Compound	Symmetry	System	Functional	Result
B2 GaCo	Pm-3m	(110) slab, slab thickness = 12.2 Å	LDA (VWN)	DOS near E_F (about ±0.2 eV) 0.598 states/eV per atom
MoRu	P-6m2	-	PW91	DOS near E_F (about ±0.2 eV) 0.897 states/eV per atom; mean magnitude of the group velocity on the Fermi surface 5.146 10⁵ m/s
NiSi	Pmmn	(010) slab, slab thickness = 9.8 Å	PBEsol	DOS near E_F (about ±0.2 eV) 0.362 states/eV per atom
TiNbC2	R-3m	(10-10) slab, slab thickness = 3.6 Å	PBEsol	DOS near E_F (about ±0.2 eV) 0.385 states/eV per atom